DFT results

| compound | space group | functional | resistivity × MFP, worst axis [×10⁻¹⁶ Ω m²] |
|---|---|---|---|
| NbCoAl | Amm2 | r²SCAN | 45.4 |